When v_{Y} (q = 0) in GdY7O12 (gadolinium yttrium oxide) in I212121, #24 (4a site (0.78, 0, 0.25), Y-rich conditions) is calculated with r²SCAN, the energy of formation with atoms fixed at their unrelaxed positions is 15.61 eV and the ΔM_net is -1 Bohr magnetons.
When the (111) facet of C12H24MgO2 in P-1, #2 (H (out of H6C3) termination above H, H2C (out of H8C5), H6C4 (out of H8C5), H, H5C3 (out of H6C3) and HO) is calculated with r2SCAN+rVV10, the displacement of surface hydrogen atoms away from the middle of the slab is 0.08 Å.